First-principles data

| crystal | symmetry | system | theory | remark | result |
|---|---|---|---|---|---|
| PbRuO3 | Pm-3m | at 10 GPa | GGA-PBE | - | magnetic moment 0.3 μB/atom |
| Mo4Se7S | - | 2D slab, in-plane εxx = εyy = +2% | GGA-PBEsol | doubtful | ionization potential 5.4 eV |
| ScAlN2 | R3m | -0.75% biaxial strain in the (10-10) plane | PET-OMat-S (machine-learned potential) | - | energy relative to the unstrained cell 1.267 meV/atom; mean in-plane stress, positive in tension -2.216 GPa |
| rhombohedral perovskite BiAlO3 | - | - | CHGNet 0.3.0 (machine-learned potential) | - | volume 11 Å³/atom |